crystal & space group & functional & formation energy [eV atom⁻¹] \\
\hline
HfO8Sr6 & Fm-3m, No. 225 & r2SCAN & -3.18 \\